Computed values

At the r²SCAN molecular dynamics level, the recoil ejection of Ga(OH) from the surface of GaN(0001), with OH on three in four of the top Ga atoms and H2O on the rest (kick along the outward normal to the group Ga(OH) as a whole, which has 3 Ga-N bonds to the surface and whose Ga lies 2.34 Å below the highest atom, 1.05 nm² cell at 0 K, one trajectory after a recoil of 11.01 eV) shows a magnetic moment enclosed by the atom-centred spheres of the Ga(OH) at a simulation time of 151.3 fs of 0.00 μ_B and a magnetic moment enclosed by the atom-centred spheres of the Ga(OH) at a simulation time of 193.3 fs of 0.00 μ_B.